Computed values

| Compound | Functional | Remark | 300 °C reverse rate constant per site at unit coverages, log10(k/s⁻¹) |
|---|---|---|---|
| the reaction Ti(N(CH3)2)Cl* → Ti(N(CH3)2)* + Cl* on Al-terminated Al3Ti(110) | harmonic transition-state theory on r2SCAN+rVV10//rev-vdW-DF2 | the same calculation in rev-vdW-DF2 missed its lab check on barriers; the program warned about an electronic state | 12.5 |